Calculated properties

LiGeP (space group R3m); PET-OMAD-S (machine-learned potential); bulk modulus 45 GPa